When a Pt substitutional on Bi in rhombohedral BiAlO3 (1/8 substitution) is calculated with DFT-r2SCAN, the substitution energy E_sub is 4.2 eV.
We ran DFT-HSE06 on a neutral B interstitial defect in Ta4CuTe4Se4 in I-4m2, #119 (26-atom cell, μ_i = μ_i(pure element)) (remark: doubtful: it includes the strain energy of another functional's geometry) and found that its energy of formation is 1.2 eV.
When the copper aluminum germanide CuAlGe in F-43m, #216 is calculated with DFT-PBEsol, the electronic density of states near the Fermi level (within about 0.2 eV) is 0.260 states/eV per atom, the avg. Fermi velocity v_F is 9.815 10⁵ m/s, the G_Hill is 36.32 GPa, the VRH-averaged elastic modulus E is 97.12 GPa, the C11 is 131.9 GPa and the C12 is 83.19 GPa.
We ran DFT-HSE06 on a (11-20)-oriented surface of chromium tungsten molybdenum nitride Cr2WMoN4 in P-6m2, #187 (4.2 Å thick film) (remark: doubtful: it includes the strain energy of another functional's geometry) and found that its surface energy σ is 3.0 J m-2.